Computed values

Mo(110), with half a layer of O in threefold hollows (2×1), surface O atom (bonded to 3 Mo, and to Mo of the adsorbate; 0.1 Å above the adsorbate-free surface's top heavy atom) beside reacted MoF6 (split into F4Mo (on Mo and O) and 2 × F (on Mo)), coverage 0.89 per nm²; r2SCAN+rVV10 (remark: other products may be lower); O-Mo bond length (min): 2.06 Å; maximum O–Mo bond length: 2.12 Å; substrate–adsorbate bond distance d(O–Mo): 2.13 Å